DFT results

ZrTiZnIn in P4mm by DFT (r2SCAN) → 400–700 nm absorption cross section per volume of a sphere in water in the small-particle limit 16 μm²/μm³, 700–1350 nm absorption cross section per volume of a sphere in water in the small-particle limit 5.9 μm²/μm³
Au$_{3}$Sb in Pmmn by DFT (r2SCAN) → 400–700 nm absorption cross section per volume of a sphere in water in the small-particle limit 14 μm²/μm³, 700–1350 nm absorption cross section per volume of a sphere in water in the small-particle limit 2.5 μm²/μm³